Q: What does hybrid DFT (HSE06) give for Ga8Al4As2BiSb9 (Pm) (close pair) (remark: doubtful: it includes the strain energy of another functional's geometry)?
A: The E_int of the pair (< 0 for attraction) is 0.010 eV.

Task: estimate the DFT (LDA) result for the (0001) surface of Ag8Cu (R-3) (13.8 Å film) (remark: doubtful: it includes the strain energy of another functional's geometry).
Answer: surface energy per unit area 1.15 J m-2

Task: estimate the DFT-PBEsol result for Co substituting for Pt (site 1 of 3) in PtPdSi (Pm) (1 in 12).
Answer: density of states within about 0.4 eV of the Fermi energy 0.287 states/eV per atom

Task: estimate the mBEEF result for As_{Si} in Mg2SiO4 (P-3m1) (1 in 6).
Answer: total magnetic moment per cell 1 Bohr magnetons and maximum spin magnetic moment on a single atom 0.278 Bohr magnetons

Measurements on BaTiO3 (P4mm) find a band gap of 3.3 eV (n-type).
Q: What does mTASK give for W substituting for Ti in tetragonal BaTiO3 (P4mm) (1 in 8)?
A: The calculated largest gap near EF is 2.431 eV and the calculated energy separation between the highest filled and lowest empty states is 0.000 eV.

Task: estimate the PET-OMat-S (machine-learned potential) result for Mg4ScZn5 (P4/mmm).
Answer: average volume per atom 18.1 Å³/atom

Q: What does PBEsol+DMFT give for Ti5In2Bi (I4/mmm)?
A: The calculated bandgap is 0.00 eV.

Q: What does DFT (r2SCAN) give for Zr_{Ca} in cubic CaF2 (1 in 8) (remark: doubtful)?
A: The maximum spin magnetic moment on a single atom is 1.127 Bohr magnetons.